Simulation summary

Calculations on a substitutional aluminum impurity at the cobalt site (site 4 of 4) in MnFe2Co2 (No. 156) (6.25% Al) with DFT (r2SCAN) yield a density of states within about 0.4 eV of the Fermi level of 1.135 states/eV per atom, a spin polarisation near the Fermi level of -38.75 %, a net spin moment of the cell of 87.44 μB and a largest spin moment on one atom of 2.764 μB.
With hybrid DFT (HSE06), we obtain for Mg3Ga (No. 166) a density of states within about 0.4 eV of the Fermi level of 0.322 states/eV per atom.
Calculations on a substitutional phosphorus impurity at the antimony site (next to 2 Y and 4 Zr) in Y2ZrSb3 (No. 139) (1 in 15) with DFT (PBEsol) yield a density of states within about 0.4 eV of the Fermi level of 0.284 states/eV per atom.
Calculations on AlB2-type niobium diboride with WC yield a density of states within about 0.4 eV of the Fermi level of 0.333 states/eV per atom.
Calculations on a substitutional molybdenum impurity at the palladium site (site 1 of 2) in PtPd4Se8 (No. 166) (25% Mo) with DFT (r2SCAN) yield a density of states within about 0.4 eV of the Fermi level of 0.518 states/eV per atom.
With hybrid DFT (HSE06), we obtain for Si substituting for Ge (4-fold site) in Ca2Cu4PtGe3 (C222) (1 in 9) a density of states within about 0.4 eV of the Fermi level of 0.320 states/eV per atom.
With HISS, we obtain for a neutral Ni vacancy in ZrNiInSe3 (Cmcm) (36-atom cell) a density of states within about 0.4 eV of the Fermi level of 0.288 states/eV per atom.
With hybrid DFT (HSE06), we obtain for a substitutional iridium impurity at the germanium site in copper germanium telluride (No. 8) (1 in 5) a density of states within about 0.4 eV of the Fermi level of 0.163 states/eV per atom.
With optB88-vdW, we obtain for MoSi2-type Ti2Pd (I4/mmm) a density of states within about 0.4 eV of the Fermi level of 0.806 states/eV per atom.
With r²SCAN+rVV10, we obtain for a substitutional copper impurity at the nickel site (site 1 of 2) in RhNi3Al4 (No. 123) (1 in 12) a density of states within about 0.4 eV of the Fermi level of 0.436 states/eV per atom.
With DFT (PBEsol), we obtain for a neutral yttrium monovacancy in YAu2GaAl (No. 129) (30-atom cell) a density of states within about 0.4 eV of the Fermi level of 0.451 states/eV per atom.
With HISS, we obtain for a substitutional lead impurity at the copper site in cupric oxide (No. 131) (1 in 16) (remark: doubtful: the cells may differ in a second way, such as a distortion that only some of them made, so their differences needn't come from the stated change) a density of states within about 0.4 eV of the Fermi level of 0.155 states/eV per atom.
With DFT (r2SCAN), we obtain for Pt4Cu (No. 87) a density of states within about 0.4 eV of the Fermi level of 1.045 states/eV per atom, a shear modulus (Hill average) of 64.71 GPa, a Young's modulus (Hill average) of 178.7 GPa, an elastic constant C11 of 315.2 GPa, an elastic constant C12 of 201.6 GPa and an elastic constant C13 of 228.3 GPa.
Calculations on a neutral H interstitial in SrNiSi2 (R3m) (32-atom cell) with DFT (r2SCAN) yield a density of states within about 0.4 eV of the Fermi level of 0.264 states/eV per atom.
With hybrid DFT (HSE06), we obtain for C substituting for N (site 1 of 2) in ScZr5N6 (C2/m) (1 in 18) a density of states within about 0.4 eV of the Fermi level of 0.242 states/eV per atom.
With DFT (PBEsol), we obtain for LaCoGa6 (P4/mmm) a density of states within about 0.4 eV of the Fermi level of 0.410 states/eV per atom.
Calculations on a neutral Ru vacancy (site 2 of 3) in Ti2Ru3Ir3Al4 (Imm2) (24-atom cell) with DFT (r2SCAN) yield a density of states within about 0.4 eV of the Fermi level of 0.225 states/eV per atom.
With hybrid DFT (HSE06), we obtain for a substitutional niobium impurity at the zirconium site in ZrMoSi4C6 (No. 25) (1 in 4) a density of states within about 0.4 eV of the Fermi level of 0.136 states/eV per atom.
Calculations on a substitutional gold impurity at the silver site in Mo7Ag (No. 12) (1 in 4) with DFT (PBEsol) yield a density of states within about 0.4 eV of the Fermi level of 0.731 states/eV per atom.
With r²SCAN-L, we obtain for a substitutional hafnium impurity at the palladium site (site 1 of 2) in α-NbPd3 (1 in 27) a density of states within about 0.4 eV of the Fermi level of 0.569 states/eV per atom.
Calculations on TiCu5In2 (No. 123) with hybrid DFT (HSE06) yield a density of states within about 0.4 eV of the Fermi level of 0.316 states/eV per atom.
Calculations on V3B2 (No. 127) with DFT (PBEsol) yield a density of states within about 0.4 eV of the Fermi level of 0.396 states/eV per atom.
With DFT (r2SCAN), we obtain for Zr6VSb2 (No. 157) a density of states within about 0.4 eV of the Fermi level of 0.816 states/eV per atom.
Calculations on a substitutional nickel impurity at the zinc site in Mg5Ag2Zn (No. 55) (1 in 4) with DFT (r2SCAN) yield a density of states within about 0.4 eV of the Fermi level of 0.300 states/eV per atom.
Calculations on a substitutional lithium impurity at the copper site (site 2 of 3) in AuCu2Sn (No. 38) (25% Li) with DFT (LDA) yield a density of states within about 0.4 eV of the Fermi level of 0.273 states/eV per atom.
Calculations on a substitutional lutetium impurity at the magnesium site in AlB2-type magnesium diboride (1 in 24) with hybrid DFT (HSE06) yield a density of states within about 0.4 eV of the Fermi level of 0.177 states/eV per atom.
With r²SCAN+SOC, we obtain for V substituting for W in Nb4W2C5 (C2) (16.7% V) a density of states within about 0.4 eV of the Fermi level of 0.390 states/eV per atom.
With r²SCAN+rVV10, we obtain for Nb3WCr8 (No. 156) a density of states within about 0.4 eV of the Fermi level of 1.106 states/eV per atom.
Calculations on a substitutional palladium impurity at the gold site in CoAuSn6 (No. 148) (1 in 4) with hybrid DFT (HSE06) yield a density of states within about 0.4 eV of the Fermi level of 0.385 states/eV per atom.
With DFT (PBEsol), we obtain for a substitutional ruthenium impurity at the indium site in rock salt indium monoselenide (1 in 16) a density of states within about 0.4 eV of the Fermi level of 0.386 states/eV per atom.
With DFT (PBEsol), we obtain for a substitutional phosphorus impurity at the selenium site (3-fold site) in a sheet of PtTa2S2Se4 (8.33% P) a density of states within about 0.4 eV of the Fermi level of 0.228 states/eV per atom.
With rMS-RPBEl, we obtain for TaNbCAs (No. 164) a density of states within about 0.4 eV of the Fermi level of 0.329 states/eV per atom.